DFT results

Q: What does r2SCAN give for potassium copper zirconium sulfide (KCuZrS3) (#63)?
A: The ε(0) is 35.6.